Calculated properties

When the Ni-Cu-Sn compound Ni3Cu3Sn2 (space group Pm, no. 6) (+1% uniaxial deformation along [100]) is calculated with DFT (PBEsol), the electronic density of states near the Fermi level (within about 0.2 eV) is 0.500 states/eV per atom, the ΔE vs. the undeformed cell is 0.454 meV atom⁻¹ and the σ_uniaxial (tensile > 0) is 1.112 GPa.
We ran DFT (PBEsol) on R-phase bismuth ferrite (biaxially strained by +3.6% in the (0001) plane, cell otherwise fixed) (remark: doubtful) and found that its theoretical VBM–CBM gap is 1.10 eV.
When a two-dimensional structure of GaSbSe3 is calculated with optB86b-vdW (remark: doubtful), the electron affinity χ is 5.19 eV.
When the La-Mn-Cu compound LaMnCu2 (space group P4/mmm, no. 123) is calculated with DFT (PBEsol) (remark: not the ground state), the theoretical density is 7.831 g/cc, the mean distance to the closest neighbouring atom is 2.686 Å, the lattice parameter a is 3.135 Å, the lattice constant c is 6.924 Å and the Cu-site bond length averaged over the 13 nearest neighbours is 2.905 Å.
When Ba6GaN5 (barium gallium nitride) (space group P6_3/mcm, no. 193) is calculated with MACE-MPA-0 (machine-learned potential), the arithmetic mean of the Voigt and Reuss shear moduli is 16.63 GPa, the Young's modulus (Voigt–Reuss–Hill average) is 44.66 GPa, the elastic tensor component C11 is 81.46 GPa, the elastic tensor component C12 is 44.51 GPa, the elastic tensor component C13 is 22.54 GPa and the elastic tensor component C33 is 86.00 GPa.
We ran MACE-MPA-0 (machine-learned potential) on Li4PbSe2I2 (space group P4/mmm, no. 123) and found that its enthalpy of formation is -1.05 eV/atom.
We ran DFT (PBE) on the Hf-Zr compound HfZr (space group P-6m2, no. 187) and found that its lattice parameter a is 3.216 Å, its lattice constant c is 5.116 Å, its theoretical density is 9.771 g/cc and its mean distance to the closest neighbouring atom is 3.161 Å.
We ran HSE06@PBE on AlB5As6 (space group Pm) and found that its theoretical VBM–CBM gap is 1.29 eV.
When GeSi9 (space group R3m) (+1% uniaxial strain along [1-100]) is calculated with GFN1-xTB (tight binding), the mh* (harmonic average over directions) is 0.295 m_e.
We ran DFT (PBEsol) on a two-dimensional structure of WMoO4 (tungsten molybdenum oxide) and found that its electron affinity χ is 5.38 eV.
When Ge2BiSbSe5 (space group Cm, no. 8) is calculated with DFT (PBEsol), the theoretical density is 6.248 g/cc, the mean distance to the closest neighbouring atom is 2.673 Å, the lattice parameter a is 12.67 Å, the b lattice parameter is 5.683 Å, the lattice constant c is 8.944 Å and the ∠(a, c) of the conventional cell is 134.0 degrees.
We ran DFT (PBEsol) on InSc2AlN4 (indium scandium aluminum nitride) (space group P-4m2, no. 115) (biaxially strained by -0.75% in the (001) plane) and found that its εzz (z normal to the (001) plane) is 1.188 %.